First-principles data

HfO₄Zr (Pc), H in an interstitial position next to substitutional F on the O site (Hᵢ–F_O), ordered alloy, lowest-energy configuration for each charge state
functional: DD-r2SCAN
remark: not checked against measurements
charge-state -2 relaxation volume, Fermi level pinned to the valence band edge: 6.9 Å^3
relaxation volume (charge state -2, electron reservoir at the CBM): 2.6 Å^3
slope of defect formation energy vs. (001) biaxial tensile strain, charge state -2, Fermi level at VBM: -33 meV/%
strain derivative of the defect formation energy under uniaxial tension along [100], charge state -2, Fermi level at the VBM: 52 meV/%

VSi2 (P6222), (10-11) surface, outer planes as cut: VSi/V/VSi/Si at depths of 0.0/0.6/1.1/1.7 Å
functional: rev-vdW-DF2
remark: not checked against measurements
workfunction: 4.28 eV
experimental value: VSi2 (P6222): work function 3.2 eV (298 K)

reaction Ni(CH2CHCH2)(Cp)* → Ni(cyclo[CCHCHCHCH])(CH2CHCH2)* + H* on Al/Ni-terminated NiAl(110) precovered with 3.2 I per nm², in-plane cell area 0.94 nm²
functional: rev-vdW-DF2
remark: this method missed its lab check on clean surfaces' barriers
barrier height from the adsorbed reactant to the transition state: 0.91 eV
energy of the activated complex relative to the reactant in the gas phase: 0.22 eV
change in transition-state energy from the clean surface, with both energies relative to the gas: 0.04 eV

gaseous Rh(NMe2)2, name: bis(dimethylamido)rhodium
functional: B2GP-PLYP-D3(BJ)//ωB97X-D3(BJ)
electronic spin-state splitting E_quartet − E_doublet: 0.63 eV

Si(100)-(2×1), with one OH and one H on each dimer, and every OH on the same side of the row, S atom (bonded to 2 Si of the surface) of adsorbed atomic S, coverage 0.85 per nm²
functional: r2SCAN ΔSCF on r2SCAN+rVV10 geometries
remark: its lab check passed, but had no case like this; a bond of the surface opens
sulfur 2p3/2 ionisation energy referred to the adsorbate-free surface's vacuum level after calibration against a single measured line: 166.25 eV

amorphous oxide with a metal composition of In:Ga:Zn = 2:1:1, In atom (bonded to 6 O; 3.02 Å from the defect) at interstitial H (charge -1; as H on metal; nearest metals Ga at 1.9 Å, In at 2.0 Å, Zn at 2.5 Å, In at 3.0 Å and In at 3.1 Å)
functional: r2SCAN meta-GGA
remark: such values missed their lab check, which had only other elements; a learned potential made the glass; usually not the lowest form at this charge
indium-115 quadrupolar coupling C_Q: -237 MHz
η_Q: 0.15

the gas-phase dissociative ionization e⁻ + BH(OMe) → BH⁺ + OCH3 + 2 e⁻
functional: r2SCAN-D4//ωB97X-D3(BJ)
remark: not checked against measurements
thermochemical threshold E_th(0 K): 14.74 eV

reaction AlH(iPr-amd)* → AlH* + iPr-amd* on Al-terminated θ-CuAl2(001), iPr-amd: N,N'-diisopropylacetamidinate
functional: rev-vdW-DF2
remark: this method missed its lab check; the saddle has no imaginary mode on a rigid slab
barrier height from the adsorbed reactant to the transition state: 1.11 eV

monoclinic O₂Zr (P2₁/c), N in an interstitial position (Nᵢ)
functional: DD-RSH-CAM
remark: a lower state may be missing; a further charge may be stable; this method missed its lab check
highest stable charge q: 3 e

bare RuAl(110), surface Al atom (bonded to 6 Ru and 3 Al, and to Ti of the adsorbate; 0.2 Å below the adsorbate-free surface's top heavy atom; one of 2 alike) beside intact adsorbed TiI4, coverage 1.00 per nm²
functional: PBEsol ΔSCF on r2SCAN+rVV10 geometries
remark: its lab check passed, but had no case like this; partly dissociated, with a bond stretched by over 18%; its calibration, in a metal, may not carry over; at best metastable, as a reacted form is lower
binding energy of the Al 2p3/2 photoemission line (zero at the Fermi level, calibrated using one measured line): 71.62 eV

amorphous oxide with a metal composition of In:Ga:Zn = 4:2:3, In atom (bonded to 5 O; 3.75 Å from the defect) at an O vacancy (charge 0; the missing O was bonded to 1 In, 1 Ga and 2 Zn; nearest metals Ga at 1.7 Å, Zn at 1.9 Å, Zn at 2.0 Å, In at 2.9 Å and Ga at 3.2 Å)
functional: r2SCAN meta-GGA
remark: such values missed their lab check, which had only other elements; a learned potential made the glass
indium-115 quadrupolar coupling C_Q: 208 MHz
η_Q: 0.13

bare monoclinic WO3(001), ordered monolayer of the phosphonic acid C12H11O3P (R-PO(OH)2 → RPO3H* + H*, R = biphenyl-4-yl, H* on a surface anion), 1.84 molecules per nm², 1 per cell
functional: rev-vdW-DF2
remark: not checked against measurements; protons moved, so the layer isn't quite the equation's product
reaction energy per molecule relative to the uncoated surface and gas-phase molecules (negative = favorable): -2.44 eV
energy change per unit area on reaction of the gas with the uncoated surface (negative if energy is released): -4.5 eV/nm²

O interstitial defect in amorphous InGaZnO₄, charge -2, as an oxide ion, with O bonded to Ga at 1.90 Å, Zn at 1.92 Å, Zn at 2.12 Å, Zn at 2.16 Å
functional: r2SCAN meta-GGA
remark: a learned potential made the glass
highest local vibrational mode frequency of the defect (harmonic, frozen host): 587 1/cm
net charge on that O (Bader partitioning): -1.29 e

monoclinic HfO2 (P21/c), interstitial Ir, in its lowest form at each charge
functional: HSE06 hybrid DFT
remark: not checked against measurements
lowest of the three principal elastic dipole components, charge +1, Fermi level pinned to the VBM (positive = lattice dilation): 6.4 eV
middle principal elastic dipole moment at charge +1, Fermi level at VBM (sign convention: positive expands the crystal): 12.7 eV
maximum principal elastic dipole, charge +1, E_F − E_VBM = 0 (positive for expansion): 22.1 eV

amorphous SiO₂ with 4.1×10¹⁴ OH/cm², reaction O-H* + Ru(EtCp)2 → O-Ru(EtCp)* + EtCpH (Ru(EtCp)2 = bis(ethylcyclopentadienyl)ruthenium) at a full inhibitor layer of benzotriazole (bound by benzotriazole + OH* → C6H4N3* + H2O; 2.1 per nm²), less one molecule per cell,, A = 1.45 nm² per cell
functional: r2SCAN+rVV10
remark: one patch of a glass that a learned potential made; the reference layer relaxed to a lower form; the slab has a lower form
q_B(reacting Ru, TS) from Bader charge analysis: 0.72 e
q_B(reacting C, TS) from Bader charge analysis: -0.29 e

clean (110) surface of tungsten, surface W atom (bonded to 2 H and 10 W; 0.1 Å above the adsorbate-free surface's top heavy atom) beside intact adsorbed H2, surface concentration Γ = 0.88 nm⁻²
functional: RPBE ΔSCF on r2SCAN+rVV10 geometries
remark: its lab check passed, but had no case like this; partly dissociated, with a bond stretched by over 18%; at best metastable, as a reacted form is lower
binding energy of the W 4f7/2 photoemission line (zero at the Fermi level, calibrated using one measured line): 31.02 eV
W 4f7/2 core-level shift with respect to the substrate line: -0.37 eV

reaction MoCp2Cl* + Al(CH3)3Cl* → Mo(CH3)Cp2Cl* + Al(CH3)2Cl* on Mo(110)
functional: harmonic transition-state theory on rev-vdW-DF2
remark: this method missed its lab check on barriers; close to its periodic image, so may depend on the cell's size; the barrier may be far too high, as the path may not begin at the reactant's lowest pose; only an estimate, as no saddle converged
log10(k_rev/s⁻¹) at 300 °C, per site at unit coverages: -14.8

interface between Si₄O₅N₂ and Si(001), Si dangling bond (backed by three Si, a centre of the Pb family) near the interface, 0.9 Å into the Si from interface 1, total charge 0, reaction: Si• + H2 → Si-H + H
functional: HISS + transition-state theory with a kT/h prefactor
remark: one path at one site in one model; the released atom ends up bonded, not free; the reactants have a lower arrangement; the same calculation in HSE06 missed its lab check
decadic logarithm of the forward rate constant in 1/s, corrected for zero-point energy, at 125 °C: 9.8
decadic logarithm of the forward rate constant in 1/s, corrected for zero-point energy, at 400 °C: 11.3

wurtzite GaN, native N interstitial (Nᵢ), charge +2, C1 but nearly Cs symmetry, local vibrational mode: the 2nd highest of 3, mostly of atoms other than the defect's N, in a phonon gap
functional: RPBE at r2SCAN's lattice
remark: its lab check passed, but had no case like this
harmonic vibrational wavenumber: 483 1/cm

a free-standing (01-12) film of 3 cation layers cut from α (corundum, R-3c) Ga2O3, indexed on a 5.0 × 5.0 × 13.4 Å cell, bare
functional: r2SCAN+rVV10
remark: the same calculation in HSE06 missed its lab check; the k-mesh can miss a band edge
IP (bulk VBM, higher-vacuum-level side): 8.57 eV
bulk-based ionization potential (IP) of the surface with lower E_vac: 7.18 eV

aqueous-phase [LaF₃(H₂O)₅], distorted dodecahedral, singlet
functional: ωB97M-V/SMD//B3LYP-D4 with no outer waters
IAO-derived charge on the lanthanum atom: 1.69 e
average intrinsic atomic orbital (IAO) charge per F ligand: -0.70 e
mean IAO partial charge on the H₂O ligands: 0.08 e
IAO charge on the most positive H: 0.425 e

alpha-Al₂O₃ (R3̄c), vacant Al site (VAl), overall spin moment 1 μB when the defect charge is -2, 0 μB when it is -3
functional: HISS
offset ΔQ of the potential energy curve minima for charge states -2 and -3: 1.61 amu^½ Å
maximum ionic displacement between the -2 and -3 charge states: 0.19 angstrom

β-Si3N4 (P63/m), Ge on N's site, on the N site with 3 Si neighbours at a mean 1.74 Å, net spin 0 μB at charge +3 and 1 μB at charge +2, in a metastable form at charge +2
functional: DD-r2SCAN
remark: it has rearranged away from the named sites; one charge is never the lowest (negative U)
triple donor level (3+/2+) above E_v: 1.47 eV
triple donor level (3+/2+) below E_c: 5.49 eV

AlCo (Pm3̄m), free-standing 1.2 nm thick (110) film, slab of 6 atomic layers, ordered O adlayer (8.9 atoms/nm²) on the top surface
functional: GGA-PBEsol
DOS at E_F per conductor atom: 0.548 states/(eV atom)

vacant Si site near the SiO₂/Si(001) interface (structural model 3), Si side of interface 2, 8.8 Å in, site bound to 4 Si
functional: TASK
remark: one site in one model; a nearby site is lower; a lower state of another sort isn't counted; the defect moves or rebonds away from this site; the carrier is trapped on other atoms nearby; the same calculation in HSE06 missed its lab check
U_eff = E(q+1) + E(q−1) − 2E(q) at q = -1: 0.39 eV

Ge-doped ZrO₂ in the polar Pca2₁ phase, 12.5% of cation sites, with the dopants aggregated on neighbouring sites, crossing pathway (O through the cation planes, via Pbcm), uniform ferroelectric switching in a Zr₂₈Ge₄O₆₄ supercell at zero stress
functional: r2SCAN+rVV10
volume per cation site at the transition state: 32.46 Å^3
calculated bandgap energy (at the transition state): 3.95 eV

O₂ as a molecular interstitial in an amorphous oxide with cation composition In:Ga = 1:5, site: beside a void, form at q = 0: triplet O₂, metal bonds: none on either O
functional: DD-PBE0
remark: a learned potential made the glass; not checked against measurements, and a related check on crystals missed; one site in one model
effective U parameter (correlation energy): 0.32 eV

Σ99 (557)[1-10] symmetric tilt grain boundary in diamond-cubic Ge
functional: GGA-PBEsol
remark: not checked against measurements; a lower structure may exist; may depend on the cell's size
σ_GB (grain boundary energy): 0.352 J/m2

TiCp adsorbed on Si-terminated C49-TiSi2(021) (axes a < c < b)
functional: optB88-vdW//rev-vdW-DF2
remark: the same calculation in rev-vdW-DF2 missed its lab check
energy of formation from Ti(s), CH₄(g) and H₂(g): 2.84 eV

rocksalt-structured Al₀.₈₃Sc₀.₁₇N with substitutional Y at a cation fraction of 12.5%, zero external stress, random alloy modelled by one Al₃₄Sc₈Y₆N₄₈ SQS
functional: r2SCAN+rVV10
remark: not checked against measurements
a-axis lattice constant: 4.270 angstrom

gaseous PI3, name: phosphorus triiodide
functional: ωB97X-D3(BJ)
q_Hirshfeld(P): 0.09 e
Hirshfeld partial charge on each iodine atom: -0.03 e

InMe3 adsorbed on fluorinated bixbyite In2O3(111), with 3.4 bridging F per nm², 0.56 intact molecules per nm²
functional: r2SCAN+rVV10
remark: partly dissociated, with a bond stretched by over 18%; at best metastable, as a reacted form is lower in r2SCAN+rVV10; a bond of the surface opens
length of the shortest adsorbate-to-surface C-In bond: 2.24 angstrom
length of the shortest adsorbate-to-surface In-F bond: 2.13 angstrom
largest Δr(In–C) upon adsorption: 0.540 angstrom